First-principles data

DFT (PBEsol) gives orthorhombic AgCu$_{2}$Al$_{4}$ in Cmmm, no. 65 an average volume per atom of 15.1 Å³/atom. HSE06 hybrid DFT gives Er2TeS in R-3m (remark: doubtful) an average volume per atom of 24.1 Å³/atom. r2SCAN meta-GGA gives Zr2TlN in P63/mmc an average volume per atom of 17.7 Å³/atom. HSE06 hybrid DFT predicts that trigonal Na$_{2}$BeGeAs$_{2}$ in P3m1, no. 156 has an average volume per atom of 21.5 Å³/atom.